HISS predicts that an O vacancy with added 2 F near the interface of amorphous SiO2 on amorphous InGaZnO4 (6.3 Å into the amorphous InGaZnO4 from interface 2) (remark: one site in one model; its depth differs with its charge; not checked against measurements) has a total detachment energy of 2 F to free atoms at unchanged charge state 0 of 10.10 eV.
HISS gives a Se vacancy with added 2 F near the interface of amorphous Al2O3 on monolayer WSe2 (1.6 Å inside the WSe2 monolayer, measured from interface 1) (remark: one site in one model; includes a wider rearrangement of the stack; the passivant doesn't stay bonded at the defect; not checked against measurements) a total detachment energy of 2 F to free atoms at unchanged charge state -2 of 9.46 eV.
r²SCAN predicts that a V_O carrying 2 extra F atoms near the Si4O5N2/Si(001) heterointerface (in the amorphous Si4O5N2, 0.6 Å away from interface 1) (remark: one site in one model; its depth differs with its charge; not checked against measurements) has a total detachment energy of 2 F to free atoms at unchanged charge state 0 of 11.63 eV, an energy to remove 2 F atoms to the free-atom limit, Fermi level at the top of the Si valence band of 11.63 eV, an energy released on binding 2 free F atoms, EF at mid-gap of Si of 11.63 eV and a binding energy relative to 2 free F atoms (positive if bound), Fermi level at the CBM of Si of 11.63 eV.
r²SCAN predicts that an O vacancy with added 2 F near the interface of amorphous ZrO2 on amorphous Al2O3 (0.1 Å into the amorphous Al2O3 from interface 1) (remark: one site in one model; the defect moves or rebonds away from this site; a lower structure may be missing; its depth differs with its charge; not checked against measurements) has a total detachment energy of 2 F to free atoms, Fermi level at midgap of amorphous ZrO2 of 8.45 eV.